formula & system & theory & remark & result \\
\hline
amorphous gallium-zinc oxide (1:2 Ga:Zn) & Zn atom (bonded to 4 O; 3.72 Å from the defect) at an O vacancy (charge 0; the missing O was bonded to 4 Zn; nearest metals Zn at 1.5 Å, Zn at 1.5 Å, Zn at 1.8 Å, Ga at 2.9 Å and Zn at 3.0 Å) & HSE06 on r2SCAN geometries & such values missed their lab check; a learned potential made the glass & ⁶⁷Zn quadrupolar coupling constant C_Q -9.0 MHz \\
amorphous InGaZnO4 of low density (5.24 g/cm³) & Zn atom (bonded to 4 O at 1.95 to 2.07 Å), defect-free, quenched sample 1 & r2SCAN with semicore states & such values missed their lab check; a learned potential made the glass; the sign means little, as η is near 1 & ⁶⁷Zn quadrupolar coupling constant C_Q -17.0 MHz \\
amorphous InGaZnO_x (In/Ga/Zn molar ratio 1/1/2) & Zn atom (bonded to 4 O; 3.58 Å from the defect) at interstitial H (charge +1; as a hydroxyl; nearest metals Zn at 2.2 Å, Zn at 2.4 Å, Zn at 2.5 Å, Ga at 2.5 Å and In at 2.7 Å) & LAK on r2SCAN geometries & such values missed their lab check; a learned potential made the glass & ⁶⁷Zn quadrupolar coupling constant C_Q 23.7 MHz \\
amorphous InGaZnO_x (In/Ga/Zn molar ratio 4/2/3) & Zn atom (bonded to 5 O; to 4 O without the defect; 2.46 Å from the defect) at interstitial H (charge -1; as a hydroxyl; nearest metals Ga at 2.3 Å, Zn at 2.5 Å, Zn at 2.5 Å, Zn at 2.5 Å and Ga at 2.6 Å) & r²SCAN & such values missed their lab check; a learned potential made the glass; it may ionize in a larger cell; metals trap two of the electrons, and in HSE06 such forms are almost never as stable as charge +1 & ⁶⁷Zn quadrupolar coupling constant C_Q -14.3 MHz; η$_{Q}$ 0.84 \\
amorphous InGaZnO_x (In/Ga/Zn molar ratio 1/3/6) & Zn atom (bonded to 4 O at 1.93 to 2.24 Å), quenched structure 1, no defects & r²SCAN & such values missed their lab check; a learned potential made the glass & ⁶⁷Zn quadrupolar coupling constant C_Q 36.3 MHz; η$_{Q}$ 0.34 \\
amorphous InGaZnO_x (In/Ga/Zn molar ratio 1/2/1) & Zn atom (bonded to 4 O; 3.75 Å from the defect) at an O vacancy holding one H (charge -1; as H on metal; the missing O was bonded to 1 In, 1 Ga and 1 Zn; nearest metals Ga at 1.7 Å, In at 2.1 Å, Zn at 2.5 Å, Ga at 2.9 Å and Ga at 3.1 Å) & HSE06 on r2SCAN geometries & such values missed their lab check; a learned potential made the glass; it may ionize in a larger cell; metals trap two of the electrons, and in HSE06 such forms are almost never as stable as charge +1 & ⁶⁷Zn quadrupolar coupling constant C_Q 24.9 MHz \\
amorphous gallium-zinc oxide (1:5 Ga:Zn) & Zn atom (bonded to 4 O at 1.94 to 2.06 Å), quenched structure 2, no defects & LAK on r2SCAN geometries & such values missed their lab check; a learned potential made the glass & ⁶⁷Zn quadrupolar coupling constant C_Q 29.3 MHz \\
amorphous indium-zinc oxide (1:3 In:Zn) & Zn atom (bonded to 4 O; 2.64 Å from the defect) (the lower in coupling of 2 such) at interstitial H (charge +1; as a hydroxyl; nearest metals Zn at 2.5 Å, Zn at 2.5 Å, Zn at 2.6 Å, Zn at 2.6 Å and Zn at 2.6 Å) & r²SCAN & such values missed their lab check; a learned potential made the glass; includes a lasting rearrangement of the glass & ⁶⁷Zn quadrupolar coupling constant C_Q -26.4 MHz; η$_{Q}$ 0.69 \\
amorphous indium-zinc oxide (5:1 In:Zn) & Zn atom (bonded to 5 O; 3.78 Å from the defect) at interstitial H (charge +1; as a hydroxyl; nearest metals In at 2.4 Å, Zn at 2.5 Å, In at 2.6 Å, Zn at 2.9 Å and In at 3.2 Å) & HSE06 on r2SCAN geometries & such values missed their lab check; a learned potential made the glass & ⁶⁷Zn quadrupolar coupling constant C_Q -18.3 MHz \\
amorphous In-Ga-Zn oxide (In:Ga:Zn = 3:1:2) & Zn atom (bonded to 4 O; 3.76 Å from the defect) at an O vacancy (charge +2; the missing O was bonded to 1 In, 1 Ga and 2 Zn; nearest metals Zn at 2.0 Å, Zn at 2.3 Å, In at 2.6 Å, Ga at 2.6 Å and In at 3.3 Å) & r²SCAN & such values missed their lab check; a learned potential made the glass & ⁶⁷Zn quadrupolar coupling constant C_Q -28.6 MHz; η$_{Q}$ 0.82 \\
amorphous InGaZnO_x (In/Ga/Zn molar ratio 2/1/3) & Zn atom (bonded to 4 O; 3.52 Å from the defect) at an O vacancy holding one H (charge +1; as H on metal; the missing O was bonded to 2 In and 1 Zn; nearest metals Zn at 1.8 Å, In at 2.0 Å, In at 2.3 Å, In at 3.3 Å and Zn at 3.5 Å) & HSE06 on r2SCAN geometries & such values missed their lab check; a learned potential made the glass & ⁶⁷Zn quadrupolar coupling constant C_Q 23.9 MHz \\
amorphous InGaZnO_x (In/Ga/Zn molar ratio 1/1/4) & Zn atom (bonded to 4 O; 2.55 Å from the defect) at interstitial H (charge -1; as a hydroxyl; nearest metals Zn at 2.5 Å, In at 2.5 Å, Zn at 2.6 Å, Zn at 2.6 Å and In at 2.7 Å) & r²SCAN & such values missed their lab check; a learned potential made the glass; it may ionize in a larger cell; metals trap two of the electrons, and in HSE06 such forms are almost never as stable as charge +1; includes a lasting rearrangement of the glass & ⁶⁷Zn quadrupolar coupling constant C_Q 14.2 MHz; η$_{Q}$ 0.79 \\